Computed values

We ran DFT-PBE on NaMnO4 (I41/a) and found that its net magnetic moment is 0.0 μB per atom.

We ran DFT-r2SCAN on IrRuFe (P2/m) and found that its largest atomic moment is 3.22 μB, its magnetisation is 0.00 T, its size of the spin polarisation at Fermi level is 0.0 % and its lead of parallel spins over the best other order is -173.7 meV per magnetic atom.

We ran DFT-r2SCAN on Y4MgCu2Bi (I4/mcm) (element: F) and found that its calculated band gap once filled with F is 0.00 eV.

We ran DFT-r2SCAN on AlLuF6 (C2221) and found that its density is 5.49 g/cm³ and its cohesive energy is 5.71 eV/atom.